First-principles data

bare AlN(10-10) surface, ordered monolayer of the carboxylic acid C3H6O2 (R-COOH → RCOO* + H*, R = ethyl, H* on a surface anion), 2.59 molecules per nm², 2 per cell; r²SCAN+rVV10 on rev-vdW-DF2 geometries (remark: this kind of calculation missed its lab check; such changes were mostly too negative); ΔWF upon coating (vacuum-level offset, band bending not included) -1.65 eV
unmodified rhodium (111), ordered monolayer of the carboxylic acid C8H8O2 (R-COOH → RCOO* + ½ H2, R = benzyl), 3.22 molecules per nm², 1 per cell; optB88-vdW on rev-vdW-DF2 geometries (remark: this kind of calculation missed its lab check; such changes were mostly too negative; noisy by about 0.05 eV); ΔWF upon coating -1.16 eV
bare Pt(111), ordered monolayer of the phosphonic acid C12H24F3O3P (R-PO(OH)2 → RPO3H* + ½ H2, R = 12,12,12-trifluorododecyl), 5 molecules per nm², 1 per cell; optB88-vdW on rev-vdW-DF2 geometries (remark: this kind of calculation missed its lab check; such changes were mostly too negative; noisy by about 0.05 eV; includes a rearrangement of the surface); ΔWF upon coating -0.40 eV
unmodified aluminum (111), ordered monolayer of the thiol C7H8S (R-SH → RS* + ½ H2, R = benzyl), 3.63 molecules per nm², 1 per cell; BEEF-vdW on rev-vdW-DF2 geometries (remark: this kind of calculation missed its lab check; such changes were mostly too negative; a thicker slab binds a little more weakly); ΔWF upon coating -0.63 eV
bare monoclinic ZrO2(001), ordered monolayer of the carboxylic acid C5H10O2 (R-COOH → RCOO* + H*, R = butyl, H* on a surface anion), 3.73 molecules per nm², 1 per cell; rev-vdW-DF2 (remark: this kind of calculation missed its lab check; such changes were mostly too negative; the surface may rebuild to a lower form; includes a rearrangement of the surface); ΔWF upon coating (vacuum-level offset, band bending not included) -1.52 eV